[ωB97X-D3(BJ)] gaseous LaH(NEtMe)2⁻, doublet, anion of: bis(ethylmethylamido)hydridolanthanum: La-H distance (center to ligand) = 2.236 Å, La-N distance (center to ligand) = 2.323 Å, smallest H-La-N angle = 106 degrees, largest H-La-N angle = 110 degrees, N-La-N angle = 106 degrees